Crystal; Space group; System; Method; Remark; Result
AgInTe2 (silver indium telluride); R-3m, rhombohedral; -; r2SCAN; doubtful; density of states within about 0.2 eV of the Fermi level 0.457 states/eV per atom
Fe-Ni compound Fe5Ni; P4/mmm, tetragonal; +3% [001] uniaxial strain, lateral dimensions fixed; HSE06; not the ground state; "density of states within about 0.2 eV of the Fermi level 0.402 states/eV per atom; spin polarisation near the Fermi level -40.08 %; largest spin moment on one atom 3.256 μB; energy relative to the unstrained cell 7.121 meV/atom; uniaxial stress, positive in tension 6.068 GPa"
Zr-W-Pt compound Zr6WPt; I4/mmm, tetragonal; uniaxial strain ε = -0.8% along [110]; r2SCAN; -; "density of states within about 0.2 eV of the Fermi level 1.033 states/eV per atom; energy relative to the unstrained cell 0.595 meV/atom; uniaxial stress, positive in tension -1.150 GPa"
Ti-Rh compound TiRh4; I4/mmm, tetragonal; -; r2SCAN; -; density of states within about 0.2 eV of the Fermi level 1.161 states/eV per atom
Ni4TeS3; Pm; +0.75% uniaxial strain along [100]; rVV10; -; "density of states within about 0.2 eV of the Fermi level 0.800 states/eV per atom; energy relative to the unstrained cell 0.268 meV/atom; uniaxial stress, positive in tension 0.578 GPa"
Rb2AlF6; P-3m1; on the lattice of K2AlF6; LDA; -; density of states within about 0.2 eV of the Fermi level 1.531 states/eV per atom
GeSi6C; P3m1; -; LDA; -; density of states within about 0.2 eV of the Fermi level 0.108 states/eV per atom
WV3Si3Ge; Pm; -; BEEF-vdW; -; density of states within about 0.2 eV of the Fermi level 0.633 states/eV per atom
LiPr2S3H; Immm; -; PBEsol; doubtful; density of states within about 0.2 eV of the Fermi level 2.310 states/eV per atom
TiV2S4Se2; P-3m1, trigonal; same cell size and shape as TiSn2S4Se2; LDA; -; "density of states within about 0.2 eV of the Fermi level 0.828 states/eV per atom; spin polarisation near the Fermi level 76.49 %; largest spin moment on one atom 1.242 μB"
Sc-Pt-Zn compound ScPt2Zn; I4/mmm, tetragonal; -2.25% [100] uniaxial strain, lateral dimensions fixed; LDA; -; "density of states within about 0.2 eV of the Fermi level 0.283 states/eV per atom; mean Fermi velocity 7.461 10⁵ m/s; energy relative to the unstrained cell 6.764 meV/atom; uniaxial stress, positive in tension -6.483 GPa"
Cu-Pd-Zn-Ga compound CuPdZnGa; F-43m, cubic; -; r²SCAN+rVV10; -; "density of states within about 0.2 eV of the Fermi level 0.263 states/eV per atom; mean Fermi velocity 12.24 10⁵ m/s"